Relaxed structures from a DFT study of SiH4 adsorbed on Ni/Si-terminated NiSi(111) precovered with 1.9 Me-amd per nm²

They can include metastable forms and reference structures, such as a clean host or a free molecule. Learned potentials proposed many of the starting structures, and made any amorphous part.

A slab (C12H31N6Ni56Si65), relaxed in rev-vdW-DF2 with the first 68 atoms held:
170
Lattice="12.7812 0 0 -2.3901 12.0786 0 0 0 30" pbc="T T F"
Si 12.391 1.375 6
Si 5.402 4.395 6
Si 11.195 7.415 6
Si 4.207 10.434 6
Ni 7.761 0.351 6.214
Ni 0.773 3.371 6.214
Ni 6.566 6.391 6.214
Ni -0.422 9.41 6.214
Si 2.795 2.331 6.349
Si 8.588 5.351 6.349
Si 1.6 8.37 6.349
Si 7.393 11.39 6.349
Si 8.068 2.721 6.425
Si 1.08 5.741 6.425
Si 6.873 8.76 6.425
Si -0.115 11.78 6.425
Ni 10.09 1.681 6.56
Ni 3.102 4.701 6.56
Ni 8.895 7.721 6.56
Ni 1.907 10.74 6.56
Si 5.46 0.657 6.774
Si 11.253 3.677 6.774
Si 4.265 6.697 6.774
Si 10.058 9.716 6.774
Ni 4.741 2.824 7.511
Ni 10.534 5.844 7.511
Ni 3.546 8.863 7.511
Ni 9.339 11.883 7.511
Ni 1.213 1.257 7.78
Ni 7.007 4.277 7.78
Ni 0.018 7.296 7.78
Ni 5.811 10.316 7.78
Si 7.483 0.404 8.517
Si 0.494 3.424 8.517
Si 6.288 6.443 8.517
Si -0.701 9.463 8.517
Ni 8.646 2.4 8.731
Ni 1.658 5.42 8.731
Ni 7.451 8.439 8.731
Ni 0.463 11.459 8.731
Si 10.668 1.36 8.866
Si 3.16 1.75 8.942
Si 3.68 4.379 8.866
Si 8.953 4.77 8.942
Si 9.473 7.399 8.866
Si 1.965 7.789 8.942
Si 2.485 10.419 8.866
Si 7.758 10.809 8.942
Ni 5.182 0.71 9.077
Ni 10.975 3.73 9.077
Ni 3.987 6.749 9.077
Ni 9.78 9.769 9.077
Si 6.345 2.706 9.291
Si -0.643 5.725 9.291
Si 5.15 8.745 9.291
Si -1.838 11.765 9.291
Ni -0.167 1.853 10.028
Ni 5.627 4.873 10.028
Ni -1.362 7.892 10.028
Ni 4.432 10.912 10.028
Ni 9.087 0.286 10.296
Ni 2.099 3.305 10.296
Ni 7.892 6.325 10.296
Ni 0.903 9.345 10.296
Si 8.368 2.453 11.033
Si 1.38 5.472 11.033
Si 7.173 8.492 11.033
Si 0.185 11.512 11.033
Ni 2.551 7.455 11.205
Ni 8.338 10.496 11.21
Ni 3.697 1.456 11.271
Ni 9.54 4.476 11.315
Si 5.692 0.372 11.406
Si 11.57 3.393 11.389
Si 4.61 6.436 11.402
Si 9.861 6.819 11.405
Si 10.35 9.436 11.399
Si 11.035 0.75 11.54
Si 4.055 3.798 11.461
Si 2.827 9.835 11.484
Ni 6.067 2.726 11.599
Ni -0.888 5.745 11.561
Ni 4.871 8.789 11.587
Ni -2.145 11.785 11.558
Si 6.073 10.762 11.721
Si 7.226 4.754 11.762
Si 0.258 7.775 11.756
Si 1.409 1.744 11.861
Ni 7.608 0.869 12.579
Ni 6.529 6.967 12.619
Ni 0.715 3.977 12.689
Ni -0.576 9.961 12.678
Ni 9.883 2.269 12.825
Ni 2.995 5.397 12.786
Ni 8.775 8.367 12.777
Ni 1.729 11.386 12.88
Si 3.428 1.427 13.641
Ni 10.408 6.304 13.588
Si 2.193 7.415 13.585
Si 8.029 10.423 13.59
Ni 4.609 3.467 13.709
Si 9.122 4.332 13.668
Ni 3.304 9.502 13.71
Si -1.544 11.642 13.8
Si 11.742 2.995 13.876
Ni -0.154 7.679 13.918
Ni 5.682 10.583 13.865
Ni 11.474 0.518 14.02
Si 6.809 2.554 14.018
Ni 6.88 4.793 13.965
Si 4.907 5.878 13.979
Si 5.196 8.359 13.989
Si 3.701 11.759 14.016
Si 10.555 8.568 14.124
Si 9.153 0.582 14.23
Ni 1.061 1.839 14.161
Si -0.309 5.426 14.153
Si 8.255 6.698 14.231
Si 2.391 3.798 14.278
Si 1.113 9.555 14.287
H 11.205 0.448 15.604
N 6.106 0.485 15.589
C 7.119 1.567 15.727
H 1.29 2.025 15.715
N 8.481 1.007 15.795
N 10.081 8.773 15.92
Si -0.244 1.356 15.997
N 2.223 4.41 16.026
N -0.005 5.173 16.013
N 8.188 7.341 15.969
H 10.834 5.932 16.111
H 4.289 4.193 16.156
H -0.801 9.605 16.192
H 6.713 5.898 16.282
H 2.091 11.493 16.343
H 4.234 1.177 16.363
C 4.993 0.377 16.511
C 8.994 8.267 16.527
C 1.091 4.778 16.662
H 11.885 2.454 16.795
H 5.884 2.962 16.848
C 3.43 4.236 16.841
C 11.591 5.535 16.802
C 7.108 6.786 16.798
C -1.742 9.513 16.752
H 7.302 11.723 16.848
C 6.872 2.49 16.917
H 7.635 3.283 16.9
H 6.273 7.499 16.913
C 8.772 0.229 16.997
H 0.296 0.403 17.028
H 10.686 10.526 16.99
H 5.565 11.593 17.218
H 11.162 4.65 17.302
H 3.411 3.295 17.42
H 3.58 5.086 17.525
H -0.959 6.314 17.547
H 5.331 0.403 17.559
H -1.52 8.969 17.684
H 7.476 6.477 17.788
H 8.926 0.879 17.877
H 6.937 1.963 17.883
C 8.65 8.757 17.913
H 7.563 8.842 18.026
H 9.09 9.74 18.105
C 1.077 4.766 18.171
H 1.789 4.04 18.573
H 0.083 4.513 18.552
H 1.345 5.76 18.567
H 9.012 8.064 18.692

A slab (C12H31N6Ni56Si65), relaxed in rev-vdW-DF2 with the first 68 atoms held:
170
Lattice="12.7812 0 0 -2.3901 12.0786 0 0 0 30" pbc="T T F"
Si 12.391 1.375 6
Si 5.402 4.395 6
Si 11.195 7.415 6
Si 4.207 10.434 6
Ni 7.761 0.351 6.214
Ni 0.773 3.371 6.214
Ni 6.566 6.391 6.214
Ni -0.422 9.41 6.214
Si 2.795 2.331 6.349
Si 8.588 5.351 6.349
Si 1.6 8.37 6.349
Si 7.393 11.39 6.349
Si 8.068 2.721 6.425
Si 1.08 5.741 6.425
Si 6.873 8.76 6.425
Si -0.115 11.78 6.425
Ni 10.09 1.681 6.56
Ni 3.102 4.701 6.56
Ni 8.895 7.721 6.56
Ni 1.907 10.74 6.56
Si 5.46 0.657 6.774
Si 11.253 3.677 6.774
Si 4.265 6.697 6.774
Si 10.058 9.716 6.774
Ni 4.741 2.824 7.511
Ni 10.534 5.844 7.511
Ni 3.546 8.863 7.511
Ni 9.339 11.883 7.511
Ni 1.213 1.257 7.78
Ni 7.007 4.277 7.78
Ni 0.018 7.296 7.78
Ni 5.811 10.316 7.78
Si 7.483 0.404 8.517
Si 0.494 3.424 8.517
Si 6.288 6.443 8.517
Si -0.701 9.463 8.517
Ni 8.646 2.4 8.731
Ni 1.658 5.42 8.731
Ni 7.451 8.439 8.731
Ni 0.463 11.459 8.731
Si 10.668 1.36 8.866
Si 3.16 1.75 8.942
Si 3.68 4.379 8.866
Si 8.953 4.77 8.942
Si 9.473 7.399 8.866
Si 1.965 7.789 8.942
Si 2.485 10.419 8.866
Si 7.758 10.809 8.942
Ni 5.182 0.71 9.077
Ni 10.975 3.73 9.077
Ni 3.987 6.749 9.077
Ni 9.78 9.769 9.077
Si 6.345 2.706 9.291
Si -0.643 5.725 9.291
Si 5.15 8.745 9.291
Si -1.838 11.765 9.291
Ni -0.167 1.853 10.028
Ni 5.627 4.873 10.028
Ni -1.362 7.892 10.028
Ni 4.432 10.912 10.028
Ni 9.087 0.286 10.296
Ni 2.099 3.305 10.296
Ni 7.892 6.325 10.296
Ni 0.903 9.345 10.296
Si 8.368 2.453 11.033
Si 1.38 5.472 11.033
Si 7.173 8.492 11.033
Si 0.185 11.512 11.033
Ni 2.542 7.458 11.205
Ni 8.338 10.51 11.243
Ni 3.707 1.445 11.261
Ni 9.528 4.476 11.289
Si 5.705 0.369 11.41
Si 11.561 3.401 11.402
Si 4.593 6.425 11.405
Si 9.848 6.835 11.396
Si 10.361 9.442 11.409
Si 11.031 0.788 11.452
Si 4.06 3.784 11.465
Si 2.825 9.837 11.479
Ni -2.145 11.784 11.536
Ni 6.078 2.718 11.59
Ni -0.902 5.758 11.579
Ni 4.862 8.782 11.578
Si 6.064 10.761 11.733
Si 7.223 4.755 11.768
Si 0.245 7.788 11.788
Si 1.423 1.726 11.893
Ni 7.629 0.862 12.584
Ni 0.721 3.928 12.612
Ni 6.522 6.964 12.602
Ni -0.592 9.97 12.733
Ni 9.903 2.322 12.814
Ni 2.988 5.372 12.799
Ni 8.767 8.389 12.777
Ni 1.735 11.385 12.879
Si 3.474 1.426 13.648
Ni 10.335 6.377 13.566
Si 2.181 7.393 13.575
Si 8.009 10.427 13.639
Ni 11.465 0.446 13.695
Ni 4.678 3.471 13.7
Si 9.15 4.364 13.663
Ni 3.293 9.486 13.701
Si -1.606 11.681 13.803
Si 11.836 2.852 13.923
Ni 5.674 10.568 13.878
Si 6.851 2.553 14.007
Ni 6.904 4.798 13.974
Si -0.48 5.388 13.967
Si 4.922 5.856 13.968
Ni -0.164 7.642 13.965
Si 5.187 8.344 13.974
Si 3.712 11.753 14.012
Si 10.552 8.616 14.129
Si 9.226 0.586 14.22
Ni 1.121 1.841 14.194
Si 2.452 3.713 14.242
Si 8.213 6.734 14.246
Si 1.115 9.54 14.283
N 6.158 0.463 15.591
C 7.154 1.567 15.715
N 8.532 1.048 15.765
H 3.103 5.962 15.875
N 10.065 8.81 15.924
N 2.238 4.065 16.011
N 8.143 7.41 15.969
N 1.004 2.125 16.175
H -0.82 9.652 16.188
H 12.419 0.56 16.299
H 6.593 6.043 16.276
H 2.143 11.472 16.343
H 4.314 1.158 16.432
C 5.062 0.341 16.534
H 10.098 3.691 16.477
C 8.968 8.322 16.528
C 2.794 5.252 16.653
H 5.862 2.937 16.796
C 1.581 3.145 16.77
C 7.013 6.929 16.777
H 6.211 7.685 16.844
C -1.759 9.557 16.751
H 7.532 11.995 16.847
C 6.866 2.496 16.891
H 7.597 3.317 16.877
C 8.954 0.416 17.009
C 0.228 1.189 16.98
H 10.659 10.568 16.983
H 11.262 5.777 17.093
H 3.682 5.017 17.268
H 2.041 5.758 17.277
H 5.837 11.729 17.345
H 5.422 0.324 17.575
H 0.881 0.532 17.583
Si 10.416 4.647 17.575
H 12.304 1.703 17.655
H -1.532 9.019 17.684
H 9.089 1.154 17.821
H 7.334 6.63 17.785
H 6.933 1.984 17.866
C 8.62 8.818 17.909
H 7.538 8.977 17.991
H 9.118 9.765 18.133
H 9.155 5.186 18.169
C 1.573 3.341 18.263
H 0.921 4.182 18.547
H 2.586 3.582 18.617
H 11.142 3.925 18.668
H 8.908 8.088 18.683
H 1.226 2.449 18.791

A slab (C12H31N6Ni56Si65), relaxed in rev-vdW-DF2 with the first 68 atoms held:
170
Lattice="12.7812 0 0 -2.3901 12.0786 0 0 0 30" pbc="T T F"
Si 12.391 1.375 6
Si 5.402 4.395 6
Si 11.195 7.415 6
Si 4.207 10.434 6
Ni 7.761 0.351 6.214
Ni 0.773 3.371 6.214
Ni 6.566 6.391 6.214
Ni -0.422 9.41 6.214
Si 2.795 2.331 6.349
Si 8.588 5.351 6.349
Si 1.6 8.37 6.349
Si 7.393 11.39 6.349
Si 8.068 2.721 6.425
Si 1.08 5.741 6.425
Si 6.873 8.76 6.425
Si -0.115 11.78 6.425
Ni 10.09 1.681 6.56
Ni 3.102 4.701 6.56
Ni 8.895 7.721 6.56
Ni 1.907 10.74 6.56
Si 5.46 0.657 6.774
Si 11.253 3.677 6.774
Si 4.265 6.697 6.774
Si 10.058 9.716 6.774
Ni 4.741 2.824 7.511
Ni 10.534 5.844 7.511
Ni 3.546 8.863 7.511
Ni 9.339 11.883 7.511
Ni 1.213 1.257 7.78
Ni 7.007 4.277 7.78
Ni 0.018 7.296 7.78
Ni 5.811 10.316 7.78
Si 7.483 0.404 8.517
Si 0.494 3.424 8.517
Si 6.288 6.443 8.517
Si -0.701 9.463 8.517
Ni 8.646 2.4 8.731
Ni 1.658 5.42 8.731
Ni 7.451 8.439 8.731
Ni 0.463 11.459 8.731
Si 10.668 1.36 8.866
Si 3.16 1.75 8.942
Si 3.68 4.379 8.866
Si 8.953 4.77 8.942
Si 9.473 7.399 8.866
Si 1.965 7.789 8.942
Si 2.485 10.419 8.866
Si 7.758 10.809 8.942
Ni 5.182 0.71 9.077
Ni 10.975 3.73 9.077
Ni 3.987 6.749 9.077
Ni 9.78 9.769 9.077
Si 6.345 2.706 9.291
Si -0.643 5.725 9.291
Si 5.15 8.745 9.291
Si -1.838 11.765 9.291
Ni -0.167 1.853 10.028
Ni 5.627 4.873 10.028
Ni -1.362 7.892 10.028
Ni 4.432 10.912 10.028
Ni 9.087 0.286 10.296
Ni 2.099 3.305 10.296
Ni 7.892 6.325 10.296
Ni 0.903 9.345 10.296
Si 8.368 2.453 11.033
Si 1.38 5.472 11.033
Si 7.173 8.492 11.033
Si 0.185 11.512 11.033
Ni 9.56 4.466 11.243
Ni 3.731 1.449 11.265
Ni 2.511 7.491 11.259
Ni 8.323 10.498 11.274
Si 5.782 0.405 11.395
Si 11.05 0.764 11.441
Si 11.578 3.392 11.405
Si 4.516 6.415 11.406
Si 9.858 6.818 11.417
Si 10.355 9.454 11.385
Si 2.832 9.874 11.437
Si 4.021 3.827 11.482
Ni 4.814 8.776 11.508
Ni 6.065 2.755 11.613
Ni -0.904 5.77 11.633
Ni -2.101 11.798 11.575
Si 1.434 1.741 11.749
Si 7.274 4.711 11.694
Si 0.227 7.786 11.846
Si 6.022 10.771 11.871
Ni 7.724 0.879 12.6
Ni 0.708 3.942 12.608
Ni 6.429 6.916 12.598
Ni -0.546 10.011 12.711
Ni 9.97 2.317 12.779
Ni 8.671 8.284 12.803
Ni 1.772 11.446 12.805
Ni 2.997 5.421 12.94
Si 9.165 4.315 13.601
Si 2.228 7.482 13.629
Si 8.109 10.437 13.635
Ni 11.61 0.406 13.689
Si 3.361 1.394 13.66
Ni 4.492 3.455 13.691
Ni 10.202 6.413 13.655
Si 5.432 8.634 13.71
Ni 3.33 9.53 13.669
Ni 6.854 4.436 13.823
Si 10.575 8.787 13.837
Ni 1.054 1.642 13.908
Si 3.733 11.877 13.941
Si 6.334 2.244 14.022
Si 11.885 2.764 13.992
Si -0.711 5.199 14.024
Si 5.019 5.744 14.06
Ni -0.161 7.757 14.103
Si -1.531 11.484 14.138
Si 9.409 0.703 14.236
Si 7.956 6.463 14.195
Si 1.116 9.788 14.246
Ni 5.802 10.836 14.198
Si 2.287 3.614 14.275
H 2.021 3.841 15.746
H -0.173 7.93 15.731
H 9.664 3.052 15.863
H 3.142 5.869 15.944
N 5.191 6.238 15.875
N 9.201 1.024 16.022
Si -0.093 6.324 15.979
N 7.493 6.806 15.952
N 0.898 10.3 16.011
N -1.325 11.08 15.993
H 9.45 7.522 16.096
H 9.581 11.983 16.135
H 2.963 10.169 16.189
N 5.921 10.987 16.193
H 5.03 9.114 16.393
C 9.576 2.289 16.648
C 3.965 6.021 16.649
C 6.309 6.544 16.552
C -0.263 10.59 16.636
H 1.177 6.184 16.763
C 8.627 7.251 16.774
C 2.084 10.063 16.84
C 10.264 11.415 16.784
C 6.401 12.058 16.788
H -1.198 6.251 16.999
C 5.565 9.843 17.017
H 9.732 10.507 17.119
H 10.55 2.232 17.167
H 4.029 5.126 17.29
H 3.719 6.897 17.269
H 2.103 9.04 17.264
H 8.8 2.629 17.352
H 9.004 6.456 17.438
H 8.369 8.142 17.37
H 6.465 9.342 17.421
H 2.159 10.803 17.651
H -2.263 12.04 17.654
H 4.916 10.118 17.869
C 6.226 6.538 18.058
C -0.362 10.346 18.122
C 8.925 0.056 18.288
H 5.89 5.545 18.397
H 5.486 7.264 18.425
H -1.363 9.982 18.384
H 7.183 6.754 18.534
H 0.367 9.601 18.452
H 9.617 0.845 18.598
H 6.898 11.179 18.689
H -0.189 11.274 18.692
H 7.948 0.257 18.758

A slab (C12H31N6Ni56Si65), relaxed in rev-vdW-DF2 with the first 68 atoms held:
170
Lattice="12.7812 0 0 -2.3901 12.0786 0 0 0 30" pbc="T T F"
Si 12.391 1.375 6
Si 5.402 4.395 6
Si 11.195 7.415 6
Si 4.207 10.434 6
Ni 7.761 0.351 6.214
Ni 0.773 3.371 6.214
Ni 6.566 6.391 6.214
Ni -0.422 9.41 6.214
Si 2.795 2.331 6.349
Si 8.588 5.351 6.349
Si 1.6 8.37 6.349
Si 7.393 11.39 6.349
Si 8.068 2.721 6.425
Si 1.08 5.741 6.425
Si 6.873 8.76 6.425
Si -0.115 11.78 6.425
Ni 10.09 1.681 6.56
Ni 3.102 4.701 6.56
Ni 8.895 7.721 6.56
Ni 1.907 10.74 6.56
Si 5.46 0.657 6.774
Si 11.253 3.677 6.774
Si 4.265 6.697 6.774
Si 10.058 9.716 6.774
Ni 4.741 2.824 7.511
Ni 10.534 5.844 7.511
Ni 3.546 8.863 7.511
Ni 9.339 11.883 7.511
Ni 1.213 1.257 7.78
Ni 7.007 4.277 7.78
Ni 0.018 7.296 7.78
Ni 5.811 10.316 7.78
Si 7.483 0.404 8.517
Si 0.494 3.424 8.517
Si 6.288 6.443 8.517
Si -0.701 9.463 8.517
Ni 8.646 2.4 8.731
Ni 1.658 5.42 8.731
Ni 7.451 8.439 8.731
Ni 0.463 11.459 8.731
Si 10.668 1.36 8.866
Si 3.16 1.75 8.942
Si 3.68 4.379 8.866
Si 8.953 4.77 8.942
Si 9.473 7.399 8.866
Si 1.965 7.789 8.942
Si 2.485 10.419 8.866
Si 7.758 10.809 8.942
Ni 5.182 0.71 9.077
Ni 10.975 3.73 9.077
Ni 3.987 6.749 9.077
Ni 9.78 9.769 9.077
Si 6.345 2.706 9.291
Si -0.643 5.725 9.291
Si 5.15 8.745 9.291
Si -1.838 11.765 9.291
Ni -0.167 1.853 10.028
Ni 5.627 4.873 10.028
Ni -1.362 7.892 10.028
Ni 4.432 10.912 10.028
Ni 9.087 0.286 10.296
Ni 2.099 3.305 10.296
Ni 7.892 6.325 10.296
Ni 0.903 9.345 10.296
Si 8.368 2.453 11.033
Si 1.38 5.472 11.033
Si 7.173 8.492 11.033
Si 0.185 11.512 11.033
Ni 3.729 1.422 11.213
Ni 9.541 4.47 11.239
Ni 2.508 7.481 11.257
Ni 8.306 10.498 11.266
Si 5.767 0.393 11.388
Si 11.562 3.393 11.401
Si 4.513 6.4 11.406
Si 10.34 9.44 11.411
Si 2.836 9.855 11.433
Si 11.032 0.782 11.454
Si 4.013 3.799 11.512
Ni -0.96 5.756 11.544
Si 9.825 6.847 11.457
Ni 4.822 8.759 11.506
Ni 6.061 2.75 11.61
Ni -2.12 11.802 11.588
Si 7.265 4.713 11.7
Si 1.438 1.735 11.795
Si 0.221 7.753 11.876
Si 6.008 10.781 11.867
Ni 0.725 3.925 12.53
Ni 7.698 0.898 12.598
Ni 6.423 6.929 12.611
Ni -0.503 9.955 12.613
Ni 9.972 2.372 12.812
Ni 1.749 11.405 12.811
Ni 8.705 8.362 12.862
Ni 2.994 5.386 12.952
Si 3.396 1.383 13.586
Si 9.168 4.368 13.622
Si 2.26 7.458 13.63
Ni 3.37 9.523 13.65
Si 8.056 10.483 13.644
Ni 11.534 0.487 13.686
Ni 4.49 3.462 13.742
Ni 10.222 6.46 13.698
Si 5.462 8.658 13.714
Ni 6.849 4.458 13.83
Si -0.555 5.399 13.848
Si 10.663 8.85 13.938
Si 3.691 11.883 13.915
Ni 1.065 1.624 13.996
Si 6.341 2.257 14.029
Si 11.933 2.86 13.991
Si -1.715 11.434 13.969
Si 5.002 5.754 14.067
Si 7.95 6.501 14.209
Ni -0.082 7.728 14.173
Si 1.156 9.701 14.23
Ni 5.751 10.869 14.187
Si 9.354 0.734 14.25
Si 2.28 3.545 14.293
H 1.378 12.013 15.847
H 9.903 2.99 15.862
H 3.097 5.76 15.934
N 5.117 6.302 15.865
N 9.091 1.075 16.022
N 7.447 6.782 15.97
N 0.943 9.98 16.013
H 9.498 7.098 16.205
N 0.029 7.869 16.176
N 5.622 11.124 16.161
H 4.398 9.443 16.294
H -1.028 6.083 16.408
C 6.229 6.635 16.544
C 9.529 2.321 16.647
C 3.859 6.159 16.615
H 8.407 10.395 16.616
C 1.273 11.259 16.638
C 8.481 0.115 16.766
C 8.6 7.07 16.84
C 0.528 8.929 16.772
C -0.378 6.739 17.001
H 3.499 7.138 16.98
C 4.998 10.081 16.96
H 8.691 2.834 17.147
H -2.015 10.242 17.245
H 2.225 11.224 17.196
H 0.489 6.132 17.324
H 8.506 8.053 17.328
H 0.465 11.594 17.308
H 11.997 0.316 17.396
H 10.352 2.159 17.364
H 5.763 9.449 17.447
H 3.96 5.46 17.459
Si 9.468 10.918 17.523
H 8.746 6.289 17.603
H 4.333 10.484 17.744
H -0.936 7.056 17.9
C 6.128 6.788 18.041
C 8.36 0.291 18.259
H 5.151 7.176 18.344
C 0.688 8.992 18.271
H 6.896 7.454 18.442
H 7.335 0.601 18.525
H 6.256 5.801 18.523
H 9.05 1.048 18.642
H 1.37 9.792 18.575
H 1.079 8.038 18.651
H -0.282 9.168 18.764
H 6.174 11.425 18.778
H 9.073 10.596 18.937

A slab (C12H31N6Ni56Si65), relaxed in rev-vdW-DF2 with the first 68 atoms held:
170
Lattice="12.7812 0 0 -2.3901 12.0786 0 0 0 30" pbc="T T F"
Si 12.391 1.375 6
Si 5.402 4.395 6
Si 11.195 7.415 6
Si 4.207 10.434 6
Ni 7.761 0.351 6.214
Ni 0.773 3.371 6.214
Ni 6.566 6.391 6.214
Ni -0.422 9.41 6.214
Si 2.795 2.331 6.349
Si 8.588 5.351 6.349
Si 1.6 8.37 6.349
Si 7.393 11.39 6.349
Si 8.068 2.721 6.425
Si 1.08 5.741 6.425
Si 6.873 8.76 6.425
Si -0.115 11.78 6.425
Ni 10.09 1.681 6.56
Ni 3.102 4.701 6.56
Ni 8.895 7.721 6.56
Ni 1.907 10.74 6.56
Si 5.46 0.657 6.774
Si 11.253 3.677 6.774
Si 4.265 6.697 6.774
Si 10.058 9.716 6.774
Ni 4.741 2.824 7.511
Ni 10.534 5.844 7.511
Ni 3.546 8.863 7.511
Ni 9.339 11.883 7.511
Ni 1.213 1.257 7.78
Ni 7.007 4.277 7.78
Ni 0.018 7.296 7.78
Ni 5.811 10.316 7.78
Si 7.483 0.404 8.517
Si 0.494 3.424 8.517
Si 6.288 6.443 8.517
Si -0.701 9.463 8.517
Ni 8.646 2.4 8.731
Ni 1.658 5.42 8.731
Ni 7.451 8.439 8.731
Ni 0.463 11.459 8.731
Si 10.668 1.36 8.866
Si 3.16 1.75 8.942
Si 3.68 4.379 8.866
Si 8.953 4.77 8.942
Si 9.473 7.399 8.866
Si 1.965 7.789 8.942
Si 2.485 10.419 8.866
Si 7.758 10.809 8.942
Ni 5.182 0.71 9.077
Ni 10.975 3.73 9.077
Ni 3.987 6.749 9.077
Ni 9.78 9.769 9.077
Si 6.345 2.706 9.291
Si -0.643 5.725 9.291
Si 5.15 8.745 9.291
Si -1.838 11.765 9.291
Ni -0.167 1.853 10.028
Ni 5.627 4.873 10.028
Ni -1.362 7.892 10.028
Ni 4.432 10.912 10.028
Ni 9.087 0.286 10.296
Ni 2.099 3.305 10.296
Ni 7.892 6.325 10.296
Ni 0.903 9.345 10.296
Si 8.368 2.453 11.033
Si 1.38 5.472 11.033
Si 7.173 8.492 11.033
Si 0.185 11.512 11.033
Ni 2.534 7.462 11.215
Ni 8.343 10.511 11.246
Ni 3.705 1.441 11.254
Ni 9.499 4.459 11.271
Si 5.707 0.358 11.407
Si 11.532 3.4 11.412
Si 4.03 3.815 11.436
Si 4.571 6.43 11.387
Si 10.364 9.433 11.398
Si 11.018 0.808 11.459
Ni 6.014 2.721 11.506
Si 9.836 6.821 11.452
Si 2.817 9.839 11.512
Ni -2.157 11.795 11.543
Ni -0.925 5.762 11.589
Ni 4.864 8.791 11.604
Si 6.069 10.754 11.708
Si 0.245 7.772 11.794
Si 1.419 1.712 11.868
Si 7.203 4.742 11.871
Ni -0.469 9.961 12.523
Ni 7.615 0.891 12.609
Ni 0.692 3.913 12.608
Ni 6.505 6.935 12.594
Ni 2.941 5.364 12.81
Ni 8.777 8.411 12.812
Ni 9.9 2.323 12.861
Ni 1.8 11.423 12.954
Si 3.459 1.416 13.627
Si 2.201 7.419 13.592
Si 7.965 10.399 13.641
Ni 11.408 0.415 13.703
Si 6.654 2.626 13.708
Ni 4.557 3.484 13.657
Si 9.248 4.439 13.657
Ni 10.339 6.521 13.682
Ni 3.296 9.5 13.741
Ni 5.651 10.511 13.843
Si -1.766 11.427 13.845
Si 11.866 2.804 13.937
Si 4.883 5.846 13.911
Si -0.527 5.384 13.978
Ni -0.129 7.653 13.995
Si 5.159 8.304 13.997
Si 10.745 8.891 13.978
Si 3.803 11.796 14.076
Si 9.137 0.472 14.217
Ni 1.124 1.676 14.157
Si 2.342 3.661 14.232
Ni 6.94 4.835 14.197
Si 8.162 6.773 14.252
Si 1.081 9.58 14.289
N 6.297 0.296 15.866
H 2.873 5.874 15.891
H 9.064 8.864 15.941
N 8.611 0.853 15.952
N 2.038 3.967 16.001
N 7.908 7.124 16.02
H 1.932 11.694 15.978
H 10.641 1.278 16.184
N 1.256 1.808 16.157
N 6.793 5.114 16.171
H 5.847 3.264 16.334
C 7.391 0.717 16.526
H -0.844 11.844 16.485
C 5.035 0.162 16.609
C 2.306 5.267 16.609
C 8.434 8.326 16.661
H 12.689 0.324 16.835
H 4.593 1.15 16.828
C 9.722 1.343 16.784
C 1.563 2.937 16.756
H 1.373 5.813 16.835
C 7.242 6.2 16.762
C 0.973 0.602 16.919
C 6.064 4.134 16.966
H 4.507 7.463 17.038
H 7.622 9.011 16.964
H 9.582 2.402 17.061
H 2.612 9.01 17.208
H 5.092 4.531 17.317
H 2.911 5.178 17.526
H 9.062 8.084 17.534
H 4.909 9.824 17.481
H 2.774 11.672 17.541
H 9.861 0.734 17.691
Si 3.975 8.682 17.708
H 6.642 3.804 17.845
H 1.247 0.677 17.982
C 7.278 1.022 17.999
C 1.407 3.171 18.238
C 7.073 6.441 18.24
H 6.258 1.29 18.284
H 7.936 1.848 18.288
H 0.947 4.153 18.41
H 6.963 7.509 18.462
H 7.575 0.137 18.589
H 6.196 5.918 18.634
H 0.771 2.414 18.705
H 2.383 3.174 18.751
H 7.961 6.08 18.787
H 3.91 8.425 19.185
